When an O atom (bonded to 3 In and 1 Zn; 3.52 Å from the defect) at interstitial H (charge +1; as a hydroxyl; nearest metals Ga at 2.4 Å, In at 2.6 Å, In at 2.8 Å, In at 2.9 Å and Zn at 3.2 Å) in amorphous In-Ga-Zn-O (In:Ga:Zn = 10:1:1) is calculated with r2SCAN meta-GGA (remark: such values missed their lab check; a learned potential made the glass; includes a lasting rearrangement of the glass), the oxygen-17 quadrupolar coupling C_Q is -2.32 MHz and the quadrupole asymmetry parameter η is 0.87.
We ran HSE06 on r2SCAN geometries on an O atom (bonded to 3 In and 1 Ga at 2.08 to 2.15 Å) in amorphous indium-gallium oxide (2:1 In:Ga) (no defects, quench #8) (remark: such values missed their lab check; a learned potential made the glass) and found that its oxygen-17 quadrupolar coupling C_Q is -2.79 MHz.
We ran LAK on r2SCAN geometries on an O atom (bonded to 1 Ga and 2 Zn; 3.33 Å from the defect) at an O vacancy (charge +2; the missing O was bonded to 2 Ga and 1 Zn; nearest metals Zn at 2.8 Å, Ga at 2.9 Å, Ga at 3.0 Å, Zn at 3.0 Å and Ga at 3.3 Å) in amorphous Ga-Zn oxide (Ga:Zn = 1:2) (remark: such values missed their lab check; a learned potential made the glass; includes a lasting rearrangement of the glass) and found that its oxygen-17 quadrupolar coupling C_Q is 3.24 MHz.
When an O atom (bonded to 2 In and 2 Zn; 2.72 Å from the defect) at two interstitial H from a split H2 (charge 0; as one H on metal and a hydroxyl; the metals nearest to either H are Zn at 1.6 Å, Zn at 2.4 Å, Zn at 2.4 Å, Zn at 2.5 Å and In at 2.6 Å) in amorphous indium-zinc oxide (1:2 In:Zn) is calculated with r2SCAN meta-GGA (remark: such values missed their lab check; a learned potential made the glass), the oxygen-17 quadrupolar coupling C_Q is 2.68 MHz and the quadrupole asymmetry parameter η is 0.49.
When an O atom (bonded to 3 Ga; 3.79 Å from the defect) at interstitial H (charge -1; as H on metal; nearest metals Ga at 1.5 Å, Ga at 2.7 Å, Ga at 2.9 Å, In at 3.2 Å and Ga at 3.3 Å) in amorphous indium-gallium oxide (1:5 In:Ga) is calculated with HSE06 on r2SCAN geometries (remark: such values missed their lab check; a learned potential made the glass; usually not the lowest form at this charge; includes a lasting rearrangement of the glass), the oxygen-17 quadrupolar coupling C_Q is 7.29 MHz.
When an O atom (bonded to 2 In and 1 Ga; 2.87 Å from the defect) at an O vacancy with two H 3.5 and 4.1 Å away (charge 0; as two H on metals; the missing O was bonded to 1 In and 2 Ga; the metals nearest to the vacant site are Ga at 2.0 Å, In at 2.0 Å, Ga at 2.3 Å, In at 3.0 Å and In at 3.5 Å) in amorphous In-Ga oxide (In:Ga = 1:2) is calculated with LAK on r2SCAN geometries (remark: such values missed their lab check; a learned potential made the glass), the oxygen-17 quadrupolar coupling C_Q is 5.10 MHz.
When an O atom (bonded to 2 In, 1 Ga and 1 Zn; 3.79 Å from the defect) at an O vacancy (charge 0; the missing O was bonded to 1 In, 1 Ga and 1 Zn; nearest metals Ga at 1.7 Å, Zn at 1.8 Å, Zn at 2.6 Å, In at 2.9 Å and Ga at 3.7 Å) in amorphous In-Ga-Zn-O (In:Ga:Zn = 2:1:2) is calculated with LAK on r2SCAN geometries (remark: such values missed their lab check; a learned potential made the glass), the oxygen-17 quadrupolar coupling C_Q is -2.85 MHz.
We ran HSE06 on r2SCAN geometries on an O atom (bonded to 3 In and 1 Zn; 2.98 Å from the defect) at an O vacancy with one H 2.8 Å away (charge -1; as H on metal; the missing O was bonded to 2 In and 1 Zn; the metals nearest to the vacant site are In at 1.8 Å, Zn at 1.9 Å, In at 2.5 Å, Zn at 2.7 Å and In at 3.6 Å) in amorphous indium-zinc oxide (5:1 In:Zn) (remark: such values missed their lab check; a learned potential made the glass; it may ionize in a larger cell; metals trap two of the electrons, and in HSE06 such forms are almost never as stable as charge +1) and found that its oxygen-17 quadrupolar coupling C_Q is 3.90 MHz.
When an O atom (bonded to 2 In and 1 Ga at 1.83 to 2.20 Å) in amorphous In-Ga-Zn-O (In:Ga:Zn = 3:2:1) (no defects, quench #5) is calculated with HSE06 on r2SCAN geometries (remark: such values missed their lab check; a learned potential made the glass), the oxygen-17 quadrupolar coupling C_Q is 5.37 MHz.
We ran HSE06 on r2SCAN geometries on an O atom (bonded to 2 Ga; 3.96 Å from the defect) at interstitial H (charge +1; as a hydroxyl; nearest metals Ga at 2.5 Å, Ga at 2.5 Å, Ga at 2.8 Å, Ga at 2.9 Å and Ga at 3.2 Å) in a-Ga2O3 (remark: such values missed their lab check; a learned potential made the glass; includes a lasting rearrangement of the glass; the sign means little, as η is near 1) and found that its oxygen-17 quadrupolar coupling C_Q is -5.77 MHz.
When an O atom (bonded to 4 In; 3.23 Å from the defect) at an O vacancy with one H 2.9 Å away (charge -1; as H on metal; the missing O was bonded to 2 In, 1 Ga and 1 Zn; the metals nearest to the vacant site are Ga at 1.4 Å, In at 2.0 Å, In at 2.2 Å, Zn at 2.4 Å and Ga at 3.2 Å) in amorphous In-Ga-Zn-O (In:Ga:Zn = 3:1:1) is calculated with HSE06 on r2SCAN geometries (remark: such values missed their lab check; a learned potential made the glass; the structure isn't a minimum in HSE06; it may ionize in a larger cell; metals trap two of the electrons, and in HSE06 such forms are almost never as stable as charge +1), the oxygen-17 quadrupolar coupling C_Q is -2.76 MHz.
When an O atom (bonded to 1 Ga and 3 Zn; 2.65 Å from the defect) at an O vacancy with one H 2.7 Å away (charge -1; as H on metal; the missing O was bonded to 2 In and 2 Zn; the metals nearest to the vacant site are In at 1.7 Å, Zn at 1.9 Å, In at 2.0 Å, Zn at 2.7 Å and Ga at 3.6 Å) in amorphous In-Ga-Zn oxide (In:Ga:Zn = 5:1:6) is calculated with r2SCAN meta-GGA (remark: such values missed their lab check; a learned potential made the glass; it may ionize in a larger cell; metals trap two of the electrons, and in HSE06 such forms are almost never as stable as charge +1), the oxygen-17 quadrupolar coupling C_Q is -2.73 MHz and the quadrupole asymmetry parameter η is 0.47.
When an O atom (bonded to 1 In, 2 Ga and 1 Zn at 1.92 to 2.29 Å) in amorphous In-Ga-Zn-O (In:Ga:Zn = 2:1:1) (no defects, quench #8) is calculated with HSE06 on r2SCAN geometries (remark: such values missed their lab check; a learned potential made the glass), the oxygen-17 quadrupolar coupling C_Q is -1.45 MHz.
When an O atom (bonded to 2 In and 2 Zn; 3.68 Å from the defect) at an O vacancy (charge +2; the missing O was bonded to 1 In and 3 Zn; nearest metals In at 1.9 Å, Zn at 2.2 Å, Zn at 2.6 Å, Zn at 3.0 Å and Zn at 3.3 Å) in amorphous indium-zinc oxide (1:1 In:Zn) is calculated with r2SCAN meta-GGA (remark: such values missed their lab check; a learned potential made the glass; includes a lasting rearrangement of the glass), the oxygen-17 quadrupolar coupling C_Q is -1.51 MHz and the quadrupole asymmetry parameter η is 0.77.
When an O atom (neighbours Zn at 1.92 Å (which has 3 O), Zn at 1.94 Å (4 O), In at 2.13 Å (6 O); 3.17 Å from the defect) at interstitial H (charge -1; as H on metal; nearest metals Zn at 1.7 Å, Zn at 1.7 Å, Zn at 1.7 Å, Zn at 3.3 Å and Zn at 3.4 Å) in amorphous indium-zinc oxide (1:5 In:Zn) is calculated with r2SCAN meta-GGA (remark: such values missed their lab check; a learned potential made the glass; usually not the lowest form at this charge), the oxygen-17 quadrupolar coupling C_Q is -1.90 MHz and the quadrupole asymmetry parameter η is 0.77.
When an O atom (bonded to 1 Ga and 2 Zn; 3.70 Å from the defect) at interstitial H (charge +1; as a hydroxyl; nearest metals Zn at 2.2 Å, Zn at 2.4 Å, Ga at 2.4 Å, In at 2.7 Å and Zn at 2.8 Å) in amorphous In-Ga-Zn-O (In:Ga:Zn = 1:3:6) is calculated with LAK on r2SCAN geometries (remark: such values missed their lab check; a learned potential made the glass), the oxygen-17 quadrupolar coupling C_Q is 3.67 MHz.
When an O atom (bonded to 3 Ga at 1.86 to 1.92 Å) in amorphous gallium-zinc oxide (1:5 Ga:Zn) (no defects, quench #3) is calculated with HSE06 on r2SCAN geometries (remark: such values missed their lab check; a learned potential made the glass), the oxygen-17 quadrupolar coupling C_Q is 6.41 MHz.
We ran r2SCAN meta-GGA on an O atom (bonded to 1 Ga and 2 Zn; 3.39 Å from the defect) at an O vacancy (charge +2; the missing O was bonded to 2 Ga and 1 Zn; nearest metals Ga at 1.9 Å, Ga at 2.0 Å, Zn at 2.0 Å, Zn at 3.2 Å and Ga at 3.3 Å) in amorphous gallium-zinc oxide (2:1 Ga:Zn) (remark: such values missed their lab check; a learned potential made the glass; includes a lasting rearrangement of the glass) and found that its oxygen-17 quadrupolar coupling C_Q is 5.07 MHz and its quadrupole asymmetry parameter η is 0.56.
We ran r2SCAN meta-GGA on an O atom (bonded to 1 Ga and 2 Zn; to 1 Ga and 3 Zn without the defect; 3.24 Å from the defect) at an O vacancy holding one H (charge -1; as H on metal; the missing O was bonded to 1 Ga and 2 Zn; nearest metals Zn at 1.5 Å, Zn at 2.1 Å, Ga at 2.7 Å, Ga at 2.9 Å and Ga at 3.4 Å) in amorphous gallium-zinc oxide (1:1 Ga:Zn) (remark: such values missed their lab check; a learned potential made the glass; metals trap two of the electrons) and found that its oxygen-17 quadrupolar coupling C_Q is 3.44 MHz and its quadrupole asymmetry parameter η is 0.69.
We ran LAK on r2SCAN geometries on an O atom (bonded to 2 Ga and 1 Zn; 3.63 Å from the defect) at interstitial H (charge -1; as a hydroxyl; nearest metals Ga at 2.4 Å, Ga at 2.5 Å, In at 3.1 Å, Ga at 3.3 Å and Ga at 3.3 Å) in amorphous In-Ga-Zn oxide (In:Ga:Zn = 1:2:1) (remark: such values missed their lab check; a learned potential made the glass; metals trap two of the electrons, and in HSE06 such forms are almost never as stable as charge +1; includes a lasting rearrangement of the glass) and found that its oxygen-17 quadrupolar coupling C_Q is 5.72 MHz.
We ran LAK on r2SCAN geometries on an O atom (bonded to 2 In and 1 Ga; 3.45 Å from the defect) at an O vacancy (charge +2; the missing O was bonded to 3 Ga; nearest metals Ga at 2.2 Å, Ga at 2.2 Å, Ga at 2.8 Å, Ga at 2.9 Å and Ga at 3.5 Å) in amorphous In-Ga oxide (In:Ga = 1:1) (remark: such values missed their lab check; a learned potential made the glass) and found that its oxygen-17 quadrupolar coupling C_Q is 5.71 MHz.
We ran LAK on r2SCAN geometries on an O atom (bonded to 2 In and 1 Zn; 3.90 Å from the defect) at interstitial H (charge -1; as a hydroxyl; nearest metals Zn at 2.4 Å, In at 2.6 Å, In at 2.7 Å, Ga at 2.9 Å and Zn at 2.9 Å) in amorphous In-Ga-Zn oxide (In:Ga:Zn = 1:1:2) (remark: such values missed their lab check; a learned potential made the glass; it may ionize in a larger cell; metals trap two of the electrons, and in HSE06 such forms are almost never as stable as charge +1; includes a lasting rearrangement of the glass) and found that its oxygen-17 quadrupolar coupling C_Q is 3.34 MHz.
We ran HSE06 on r2SCAN geometries on an O atom (bonded to 2 Ga and 1 Zn; 3.84 Å from the defect) (the higher in coupling of 2 such) at interstitial H (charge +1; as a hydroxyl; nearest metals Ga at 2.4 Å, Ga at 2.5 Å, Ga at 2.9 Å, Ga at 3.0 Å and Ga at 3.0 Å) in amorphous gallium-zinc oxide (5:1 Ga:Zn) (remark: such values missed their lab check; a learned potential made the glass) and found that its oxygen-17 quadrupolar coupling C_Q is 5.81 MHz.
When an O atom (bonded to 4 In; 2.83 Å from the defect) at an O vacancy holding one H (charge +1; as H on metal; the missing O was bonded to 4 In; nearest metals In at 2.1 Å, In at 2.1 Å, In at 2.4 Å, In at 2.5 Å and In at 3.5 Å) in amorphous In2O3 is calculated with HSE06 on r2SCAN geometries (remark: such values missed their lab check; a learned potential made the glass), the oxygen-17 quadrupolar coupling C_Q is 1.39 MHz.
We ran HSE06 on r2SCAN geometries on an O atom (bonded to 1 In, 1 Ga and 1 Zn; 2.86 Å from the defect) at an O vacancy holding one H (charge +1; as H on metal; the missing O was bonded to 1 In, 1 Ga and 2 Zn; nearest metals Zn at 1.9 Å, Zn at 2.0 Å, Ga at 2.1 Å, In at 2.4 Å and In at 3.3 Å) in amorphous In-Ga-Zn-O (In:Ga:Zn = 2:3:1) (remark: such values missed their lab check; a learned potential made the glass) and found that its oxygen-17 quadrupolar coupling C_Q is 4.73 MHz.
When an O atom (bonded to 1 In, 1 Ga and 1 Zn; 3.44 Å from the defect) at interstitial H (charge -1; as a hydroxyl; nearest metals Zn at 2.3 Å, Zn at 2.4 Å, Ga at 2.6 Å, In at 2.6 Å and In at 3.0 Å) in amorphous In-Ga-Zn-O (In:Ga:Zn = 1:3:2) is calculated with HSE06 on r2SCAN geometries (remark: such values missed their lab check; a learned potential made the glass; metals trap two of the electrons, and in HSE06 such forms are almost never as stable as charge +1), the oxygen-17 quadrupolar coupling C_Q is 5.21 MHz.
When an O atom (bonded to 2 Ga and 1 Zn; 2.79 Å from the defect) at an O vacancy holding two H (charge 0; as two H on metals; the missing O was bonded to 1 In and 3 Zn; nearest metals Zn at 1.8 Å, In at 1.9 Å, Zn at 2.0 Å, Zn at 3.2 Å and Zn at 3.2 Å) in a-InGaZnO4 at a low density of 4.75 g/cm³ is calculated with r2SCAN meta-GGA (remark: such values missed their lab check; a learned potential made the glass; includes a lasting rearrangement of the glass), the oxygen-17 quadrupolar coupling C_Q is 5.77 MHz and the quadrupole asymmetry parameter η is 0.12.
When an O atom (bonded to 3 Ga at 1.86 to 1.88 Å) in amorphous In-Ga-Zn-O (In:Ga:Zn = 1:4:1) (no defects, quench #5) is calculated with HSE06 on r2SCAN geometries (remark: such values missed their lab check; a learned potential made the glass), the oxygen-17 quadrupolar coupling C_Q is 6.00 MHz.
When an O atom (bonded to 4 Zn; 3.80 Å from the defect) at interstitial H (charge -1; as a hydroxyl; nearest metals In at 2.6 Å, Zn at 2.7 Å, In at 2.7 Å, Zn at 2.9 Å and Zn at 2.9 Å) in amorphous In-Zn oxide (In:Zn = 1:3) is calculated with r2SCAN meta-GGA (remark: such values missed their lab check; a learned potential made the glass; it may ionize in a larger cell; metals trap two of the electrons, and in HSE06 such forms are almost never as stable as charge +1; includes a lasting rearrangement of the glass), the oxygen-17 quadrupolar coupling C_Q is 2.29 MHz and the quadrupole asymmetry parameter η is 0.58.
When an O atom (bonded to 4 In; 2.90 Å from the defect) at interstitial H (charge -1; as H on metal; nearest metals Zn at 1.7 Å, In at 1.8 Å, Zn at 2.7 Å, Zn at 2.8 Å and Zn at 3.0 Å) in amorphous In-Ga-Zn-O (In:Ga:Zn = 2:1:3) is calculated with LAK on r2SCAN geometries (remark: such values missed their lab check; a learned potential made the glass; usually not the lowest form at this charge; includes a lasting rearrangement of the glass), the oxygen-17 quadrupolar coupling C_Q is 1.73 MHz.